First-principles data

| compound | space group | system | method | theoretical Eg [eV] | observed |
|---|---|---|---|---|---|
| rhombohedral SbI3 | R-3, No. 148 | - | HSE06 | 2.64 | band gap 2.3 eV |
| Ac2SbTe | I41/amd, No. 141 | - | PBEsol | 0.00 | - |
| AgLi3Cl4 | Cm, No. 8 | - | DD-RSH-CAM with spin-orbit coupling | 7.66 | - |
| Hg2SrF6 | Immm, No. 71 | - | r2SCAN | 2.51 | - |
| Bi4TlO4Cl7 | C2221, No. 20 | - | HSE06+D3 | 2.85 | - |
| IrNaS2 | R-3m, No. 166 | - | HSE06 | 2.16 | - |
| Cs6LaScAs4O16 | Pm, No. 6 | - | HSE06 | 5.65 | - |
| chalcopyrite ZnSiP2 | - | - | HSE06 | 1.97 | band gap 2.13 eV (77 K, pseudodirect, possibly indirect or defect-related; E perpendicular to c, absorption) |
| TaS2Br2 | P-1, No. 2 | - | HSE06+D3 | 2.35 | - |
| SrCsBr3 | Pnma, No. 62 | - | r2SCAN+rVV10 | 5.26 | - |
| Be2ZnO3 | Cc, No. 9 | - | r2SCAN | 4.33 | - |
| ScCsO2 | P21/m, No. 11 | - | r2SCAN | 1.83 | - |
| Rh6SiAsP | I4mm | - | r2SCAN | 0.00 | - |
| Ga7Pd3 | Im-3m, No. 229 | spin-unpolarized | r2SCAN | 0.00 | - |
| Be3CaO4 | Ama2, No. 40 | - | DD-r2SCANH | 7.37 | - |
| Ni4YKAs4 | P4/mmm, No. 123 | - | r2SCAN | 0.00 | - |